Calculated properties

Within r2SCAN+D3(BJ), WVHf2 in Fm-3m, cubic is found to have a volume of 18 A^3/atom.
Within r2SCAN+rVV10, AcF2I in P-3m1 (-2.4% uniaxial strain along [1-100]) is found to have a volume of 24 A^3/atom.